- MnFe3O5 (space group Cmcm): r2SCAN+U bulk modulus B 183 GPa
- Cu3Au-type MnPt3: r²SCAN bulk modulus B 229 GPa